DFT results

Formula, Case, Functional, Remark, q for E_VBM ≤ E_F ≤ E_CBM in a-Si₃N₄ [e]
near-interfacial Na_i defect in a SiO₂/Si₃N₄ stack, "2.9 Å into the amorphous SiO2 from interface 2, bonded to 6 O at charge +1", DFT (r2SCAN), one site in one model; shallow levels aren't counted, 1